Computed values

With r2SCAN+rVV10, we obtain for I4/mmm VNi3(001) on Pm-3m LiTl(100) a work of separation per unit area of 3.05 J m⁻², a shortest interfacial contact distance of 2.67 Å and a contact potential of 0.75 eV.
Calculations on F-43m GaSb(110) on I-42d CuPN2(101) with r2SCAN+rVV10 yield a work of separation per unit area of 1.41 J m⁻², a shortest interfacial contact distance of 1.88 Å and an interface dipole (ID) of -0.72 eV.
With r2SCAN with HSE06 band edges, we obtain for the Ta2C/diamond(100) contact (remark: this method failed its lab check) a Schottky barrier height for electrons of 3.73 eV and a Schottky barrier height for holes of 1.57 eV.
With r2SCAN+rVV10, we obtain for a fcc Pt(100)/tetragonal Ba2OTe(001) stack (remark: this method failed a lab check: work of separation) a work of separation per unit area of 1.52 J m⁻².